Computed values

Cu(111) with 4.6 Br per nm² on its terrace, etch step *CuBr + *Br → CuBr2(g) (the Cu is an adatom, and takes Br from the terrace), 0.88 nm² cell | RPBE//r2SCAN+rVV10 (remark: not checked against measurements) | reaction energy with the adsorbed products as the final state -0.39 eV | ΔE_rxn with the product adsorbed in its lowest-energy form found -0.58 eV